DFT results

Crystal	Case	Method	Remark	Trap energy ET − EV for the +1/-1 transition, with respect to the a-ZrO₂ valence band [eV]
V_O with added H near the a-ZrO₂/a-Al₂O₃ interface	in the amorphous Al₂O₃, 5.2 Å away from interface 1	HISS	one site in one model; includes a wider rearrangement of the stack; its depth differs with its charge; the same calculation in HSE06 missed its lab check	5.00